Calculations on an interstitial rhodium atom (Rhᵢ) in alpha-Al₂O₃ (spin magnetic moments of 0 and 1 μB in charge states +3 and +2, respectively, metastable in charge state +2) with HISS (remark: such barriers missed their lab check, and real ones can be far lower) yield an electron capture barrier from Marcus theory (initial charge state +3) of 1.86 eV, a classical hole capture barrier at charge +2 from the configuration coordinate diagram of 1.15 eV and a Marcus barrier for hole capture in charge state +2 of 0.91 eV.
With HSE06 hybrid DFT, we obtain for C interstitial near SiO₂ on polar-face 4H-SiC (0.7 Å into the 4H-SiC from interface 2, the C face, (000-1), of 4H-SiC against SiO2, bonded to 1 C + 3 Si at charge +2, bonded to 1 C + 1 H + 2 Si at charge -2) (remark: one site in one model; the defect moves or rebonds away from this site; its depth differs with its charge; this method missed its lab check) a C1̄3 Fermi contact hyperfine constant A_iso of the most spin-polarized atom, charge state -1 of 79.7 MHz.
Calculations on the reaction O-H* + HfCp(OMe)3 → O-Hf(OMe)3* + CpH (HfCp(OMe)3 = (cyclopentadienyl)trimethoxohafnium) on amorphous SiO₂ with 4.1 OH/nm² (simulation cell cross-section 1.45 nm²) with rev-vdW-DF2//r2SCAN+rVV10 (remark: r2SCAN+rVV10 missed its lab check on barriers; one patch of a glass that a learned potential made; the adsorbed and transition states count from slightly different forms of the surface; the reference surface relaxed to a lower form; the slab has a lower form) yield an activation barrier from the adsorbed state of 1.20 eV.
With RPBE ΔSCF on r2SCAN+rVV10 geometries, we obtain for a C atom (bonded to 2 F, and to 2 Ru of the surface) of intact adsorbed CF2 on clean Ru(0001) (surface concentration Γ = 0.99 nm⁻²) (remark: not checked against measurements) a work-function-corrected C 1s binding energy shift vs. C with 2 bonded F neighbours in CF₂ vapour (Φ of the adsorbate-free surface added) of -6.49 eV.
Calculations on Sn-alloyed polar Pca2₁ ZrO₂ with Sn on 6.25% of cation sites (stress-free, single Zr₃₀Sn₂O₆₄ special quasirandom structure, collective polarization reversal through the Pbcm intermediate with oxygen crossing the cation planes) with r2SCAN+rVV10 (remark: this method missed its lab check; real films switch at far lower fields) yield an intrinsic coercive field from the maximum slope of the switching path, forward of 13.3 MV/cm and an intrinsic coercive field from the maximum slope of the switching path, backward of 13.3 MV/cm.
Calculations on an O atom (bonded to 3 In and 1 Zn; 3.10 Å from the defect) at an O vacancy (charge +2; the missing O was bonded to 1 In, 1 Ga and 2 Zn; nearest metals Ga at 2.4 Å, In at 2.5 Å, Zn at 2.5 Å, Zn at 2.8 Å and Ga at 3.2 Å) in underdense amorphous InGaZnO₄ of density 5.53 g/cm³ with HSE06 on r2SCAN geometries (remark: such values missed their lab check; a learned potential made the glass) yield a ¹⁷O C_Q of 2.33 MHz.
With r2SCAN meta-GGA, we obtain for S on O's site in monoclinic HfO2 (space group P21/c) (charge +2, on the O site with 3 Hf at 2.04 to 2.14 Å, atom: Hf with 6 O at 2.02 to 2.27 Å and 1 S at 2.49 Å, 2.3 Å from the defect) a ground-state Bader charge of Hf of 2.55 e and a Bader charge difference Δq of Hf (defective minus pristine crystal) of -0.10 e.
Calculations on the aqueous conversion of [Fe(C2H4O7P2)(H2O)4]²⁻ (octahedral, quintet, ligand bound by 2 phosphoryl O, protonated at alcohol O) to [Fe(C2H5O7P2)(OH)(H2O)]²⁻ (tetrahedral, quintet, ligand bound by 2 phosphoryl O, protonated at alcohol O and phosphoryl O) (balanced by liquid water; ligand, in any protonation state: 1-hydroxyethane-1,1-diphosphonate) with ωB97M-V/SMD//B3LYP-D4 with no outer waters (remark: not checked against measurements) yield a standard ΔG at 25 °C of 5.5 kJ mol⁻¹.
With r2SCAN+rVV10, we obtain for the removal of one surface atom as SiF(g) on 2×1-reconstructed Si₀.₅Ge₀.₅(100) surface, one Cl per dimer atom, after 0.8 Cl per square nanometre are replaced by F (1.23 nm^2 surface supercell) (remark: not checked against measurements; an upper bound; one random arrangement of the alloy) a removal energy at the easiest site found, with any ligands taken from the surface of 5.62 eV.
Calculations on O₃ on unpassivated MgO(100) (associative (non-dissociative) adsorption at 0.71 nm⁻²) with r2SCAN+rVV10 (remark: the gap nearly closes, so it's sensitive to the cell and method) yield a d_min(O_ads-Mg_surf) of 2.16 angstrom and a largest adsorption-induced change in O-O bond length of 0.032 angstrom.
Calculations on the gas-phase dissociative electron attachment e⁻ + B(SiMe3)Cl2 → BCl2 + SiMe3⁻ with PBE0-D3(BJ)//ωB97X-D3(BJ) (remark: not checked against measurements) yield a 0 K thermochemical threshold energy of 2.98 eV.
With r2SCAN meta-GGA, we obtain for SnO2 (P42/mnm) with Si on 2.08% of the Sn sites (5.7×10²⁰ cm⁻³) (periodic array of neutral dopants, at the undoped r2SCAN lattice, no spin-orbit coupling) (remark: the same calculation in HSE06 missed its lab check) a calculated energy gap change due to doping, between the band edges of host character of -0.119 eV.